Calculated properties

Ni3Au2Ga2 (R-3m) by DFT (r2SCAN) -> states at the Fermi level 0.54 per eV per atom
C10H10N12NiO2 (P21/c) by r2SCAN+rVV10 shifted to the HSE06 gap -> refractive index at 589 nm (at 49° from c) 1.54, refractive index at 589 nm (along b) 1.91, refractive index at 589 nm (at 31° from a) 2.06